{"formula": "GdCuOSe", "sg": "P4/nmm", "xc": "HSEsol", "lowest optical-branch frequency at the BZ center (negative for an imaginary mode) [cm⁻¹]": 59.81}
{"formula": "AgNCO", "sg": "Cmcm", "xc": "rev-vdW-DF2", "remark": "doubtful: it relaxed to a cell whose proportions differ from the given one's by over 8%", "lowest optical-branch frequency at the BZ center (negative for an imaginary mode) [cm⁻¹]": 15.13}